First-principles data

Formula & Space group & System & Functional & Remark & Result \\
\hline
adsorbate-free Rh(111) surface & - & ordered monolayer of the carboxylic acid C7HF5O2 (R-COOH → RCOO* + ½ H2, R = pentafluorophenyl), surface density 4.02 molecules per nm², 2 in each cell & BEEF-vdW on rev-vdW-DF2 geometries & not checked against measurements & per-molecule reaction energy ΔE_r (from the uncoated surface and gaseous reactant, ΔE_r < 0 favorable) -1.17 eV; bare-substrate work function 5.36 eV \\
cristobalite-like GeSe₂ & I4̄2d & Ba substituting for Ge & r2SCAN+rVV10 & a lower state may be missing & no. of unpaired electrons for defect charge -1 1 \\
gaseous Si(SH)3 & - & name: tris(sulfanyl)silicon & binary-encounter-Bethe (BEB) theory on Hartree-Fock orbitals with an ωB97M-V threshold & this method missed its lab check & maximum of the total ionization cross section σ_ion(E) for electron collisions 15.0 Å² \\
alpha-cristobalite SiO₂ (101) surface carrying 4.9 × 10¹⁴ single silanols/cm² & - & band of the umbrella of CH3 bonded to C (mixed with the bend of CH bonded to two C and Ru; C-C stretch of CH bonded to two C and Ru; 2 modes per cell) at the reacting site before the step O-Ru(EtCp)* + N2H4 → O-Ru(NHNH2)* + EtCpH (earlier: Ru(EtCp)(dmpd) binds at O-H and loses dmpd as Hdmpd; dmpd = 2,4-dimethylpentadienyl), 1.6 nm² supercell & rev-vdW-DF2 & not checked against measurements & infrared band strength per cell for out-of-plane polarisation 0.2 km/mol \\
a-InGaZnO (In:Ga:Zn = 5:1:3) & - & O atom (bonded to 1 In and 3 Zn; 2.06 Å from the defect) at interstitial H (charge +1; as a hydroxyl; nearest metals Zn at 2.4 Å, Zn at 2.5 Å, Zn at 2.5 Å, In at 2.6 Å and In at 2.7 Å) & DFT (r2SCAN) & such values missed their lab check; a learned potential made the glass; the structure isn't a minimum in HSE06; includes a lasting rearrangement of the glass & ¹⁷O NMR quadrupolar coupling parameter C_Q 2.60 MHz; asymmetry η_Q of the quadrupole coupling tensor 0.39 \\
vapor-phase conversion of SnH₂(CH₃)₂ and AlH₃ into SnH₃(CH₃) and AlH₂(CH₃) by exchange of ligands & - & - & transition-state theory with Eckart tunneling on CCSD(T)//ωB97X-D3(BJ) & not checked against measurements; its basis overbinds saddles with such heavy atoms, so the barrier is probably too low & log10 k at 100 °C (high-pressure limit, k in cm³ molecule⁻¹ s⁻¹) -19.3; log10 k at 200 °C (high-pressure limit, k in cm³ molecule⁻¹ s⁻¹) -18.1; log10 k at 300 °C (high-pressure limit, k in cm³ molecule⁻¹ s⁻¹) -17.3; log10 k at 400 °C (high-pressure limit, k in cm³ molecule⁻¹ s⁻¹) -16.7 \\
In-Ga-O in the amorphous phase (In:Ga at. ratio 1:2) & - & In atom (with a share of the trapped electrons; neighbours O at 2.10, 2.10 and 2.14 Å; nearest metal Ga at 2.54 Å; 4.96 Å from the defect) at interstitial H (charge -1; as a hydroxyl; nearest metals Ga at 2.4 Å, Ga at 2.4 Å, Ga at 2.5 Å, In at 2.6 Å and Ga at 3.1 Å) & r2SCAN ΔSCF & not checked against measurements; a learned potential made the glass; metals trap two of the electrons, and in HSE06 such forms are almost never as stable as charge +1; includes a lasting rearrangement of the glass; without the cell's charged background, about 0.2 eV higher per unit of positive charge & E_B(In 3d) − ⟨E_B(In 3d, defect-free film)⟩ -0.36 eV \\
4H-SiC (P63mc) with a substitutional S concentration of 1.3×10²¹/cm³ (2.78% of Si lattice sites) & - & periodic array of neutral dopants, site beside 4 C (hexagonal), at the undoped r2SCAN lattice, site symmetry m & DFT (r2SCAN) & not checked against measurements; another form is close in energy, and other methods may prefer it & average S nearest-neighbor distance 1.998 Å; minimum nearest-neighbor bond length d_min of S 1.791 Å; longest S nearest-neighbor bond length 2.587 Å; S offset from the regular lattice position 0.60 Å; mean nearest-neighbour distance at the substitution site in the pristine host 1.888 Å; average linear lattice strain if the cell were allowed to relax 0.112 % \\
inward diffusive transport of O at the mixed Al–Ni termination of NiAl(110) & - & weakest-bound atom of a 5.7 atoms/nm² O adlayer (4 per supercell), from its preferred adsorption site to its preferred subsurface site in the top 2.15 Å, others still adsorbed & r2SCAN+rVV10 on rescaled rev-vdW-DF2 geometries & not checked against measurements; metastable, as a structure with another adatom moved lies lower; the saddle leads to a state with another adatom moved & overall barrier height excluding zero-point energy 1.95 eV \\
Co(CH₂CHCH₂)(CO)₃* dissociation into Co(CO)₃* and CH₂CHCH₂* on Co(0001) & - & - & harmonic transition-state theory on optB88-vdW//rev-vdW-DF2 & the same calculation in rev-vdW-DF2 missed its lab check on barriers; it probably has a faster way to split & log₁₀ of the surface reaction probability per collision from the gas phase at 300 °C 0.0 \\
4H-SiC & - & F substituting for C paired with a C-site vacancy, hexagonal and quasi-cubic C sites, net spin 1 μB at charge +2 and 0 μB at charge +1, metastable configuration at charge +2 & DD-r2SCAN & it has rearranged away from the named sites; such values missed their lab check & vertical photoluminescence energy for electron capture at charge +2 2.00 eV; E_opt (vertical), electron photoionization to the conduction band from charge +1 3.25 eV; vertical emission energy for radiative hole capture at charge state +1 0.26 eV; vertical valence-band-to-defect transition energy, initial charge +2 1.50 eV \\
the reaction Mo((CH3)3CNH)((CH3)3CN)N* + H* → Mo((CH3)3CN)N* + (CH3)3CNH2* on Mo/N-terminated β-Mo2N(001) & - & - & optB88-vdW//rev-vdW-DF2 & the same calculation in rev-vdW-DF2 missed its lab check; the barrier may be far too high, as the path may not begin at the reactant's lowest pose; only an estimate, as no saddle converged & activation energy E_a (reference: reactants adsorbed separately) 1.92 eV \\